Computed values

We ran GFN1-xTB (tight binding) on AlB5P6 [Amm2] and found that its lowest Γ-point phonon frequency excluding acoustic modes (imaginary reported as negative) is -289.9 1/cm. We ran MACE-MPA-0 (machine-learned potential) on Al5N2P2As [Cm] and found that its lowest Γ-point phonon frequency excluding acoustic modes (imaginary reported as negative) is 97.54 1/cm. We ran LDA on ordered ZnS0.5Se0.5 [P-4m2] and found that its lowest Γ-point phonon frequency excluding acoustic modes (imaginary reported as negative) is 80.39 1/cm. In the lab, unstrained SiC (4H, P63mc) shows an electronic permittivity of 6.78 (along c). We ran PBE on 4H-carborundum [P6_3mc] (under biaxial strain of -0.75% in the (0001) plane) and found that its lowest Γ-point phonon frequency excluding acoustic modes (imaginary reported as negative) is 190.7 1/cm and its average ε∞ is 7.096. We ran PET-MAD-S 1.6 (machine-learned potential) on ordered SnS0.2Se0.8 [Immm] and found that its lowest Γ-point phonon frequency excluding acoustic modes (imaginary reported as negative) is -105.6 1/cm. We ran PET-MAD-S 1.6 (machine-learned potential) on SnSi5 [P3m1] (under biaxial strain of -0.5% in the (0001) plane) and found that its lowest Γ-point phonon frequency excluding acoustic modes (imaginary reported as negative) is 68.58 1/cm. When sodium bismuth disulfide (NaBiS2) [P4/mmm] is calculated with PBE, the lowest Γ-point phonon frequency excluding acoustic modes (imaginary reported as negative) is -179.7 1/cm. We ran PBEsol on ordered HgSe0.5Te0.5 [P-4m2] and found that its lowest Γ-point phonon frequency excluding acoustic modes (imaginary reported as negative) is 18.10 1/cm. We ran MACE-MPA-0 (machine-learned potential) on alpha-nickel monosulfide [P6_3/mmc] (+2% biaxial (0001) strain at constant perpendicular cell length) and found that its lowest Γ-point phonon frequency excluding acoustic modes (imaginary reported as negative) is 51.70 1/cm. We ran PBE+D3(BJ) on SnZnO2 [P3m1] and found that its lowest Γ-point phonon frequency excluding acoustic modes (imaginary reported as negative) is 52.41 1/cm. When ordered Ge0.75Si0.25 [P3m1] is calculated with GFN1-xTB (tight binding), the lowest Γ-point phonon frequency excluding acoustic modes (imaginary reported as negative) is 45.04 1/cm. When ordered GaP0.75As0.25 [Amm2] (at 3 GPa) is calculated with r2SCAN, the lowest Γ-point phonon frequency excluding acoustic modes (imaginary reported as negative) is 69.79 1/cm, the average ε∞ is 9.607 and the direction-averaged n(0) is 3.100.